Computed values

Q: What does r2SCAN give for H-phase Ti2CS?
A: The formation energy is -1.43 eV/atom.

Q: What does r2SCAN+rVV10 give for Ti2Ga (space group P63/mmc)?
A: The Vzz(Ga) is 2.01 10²¹ V/m², the gallium quadrupole asymmetry parameter is 0.00, the NQR frequency ν_NQR of gallium-69 is 4.16 MHz and the ⁶⁹Ga quadrupole coupling constant is 8.32 MHz.

Q: What does r2SCAN+rVV10 give for K4Li3Be3(BF4)F12 (space group P-43n)?
A: The V/N is 14.5 Å3/atom.

Q: What does r2SCAN give for Zr2Pd (space group I4/mcm)?
A: The formation energy is -0.47 eV/atom.

Task: estimate the HSE06 result for Sr3SnSe2S2 (space group Fmm2).
Answer: V/N 28.8 Å3/atom

Task: estimate the r2SCAN result for Li2NbO3 (space group C2/m).
Answer: D_calc 4.49 g/cm^3, energy relative to competing phases 76 meV per atom and E_coh 5.56 eV/atom

Q: What does PBEsol give for BiPO4 (space group C2)?
A: The computed min. direct gap is 3.70 eV.

Task: estimate the r2SCAN linear response result for Tl2Mn2ThSe5 (space group C2/m) (transition: Néel).
Answer: linear-response Curie–Weiss temperature ΘCW -299 K, spin-wave bandwidth (linear response) 32 meV and spin-wave speed c from linear-response exchange parameters 14.9 km/s

Q: What does HSE06 give for Ca3WO6 (space group P21/c)?
A: The ε∞ is 3.79, the frequency of the lowest-lying optic mode at the zone centre is 77 1/cm, the highest zone-centre vibrational frequency including the LO shift is 830 1/cm and the average polar-mode frequency ⟨ω⟩ is 124 1/cm.

Q: What does r2SCAN+rVV10 give for Nd4N3S (space group Pm-3m)?
A: The formation energy is -1.68 eV/atom.

Q: What does r2SCAN+rVV10 give for CdSnF4 (space group Pc)?
A: The D_calc is 5.94 g/cm^3, the energy relative to competing phases is 3 meV per atom and the E_coh is 3.88 eV/atom.

Q: What does r2SCAN give for CsPd3PbTe2 (space group R-3m)?
A: The D_calc is 6.61 g/cm^3, the energy relative to competing phases is 93 meV per atom, the E_coh is 3.42 eV/atom and the density of states at the Fermi energy is 0.41 per eV per atom.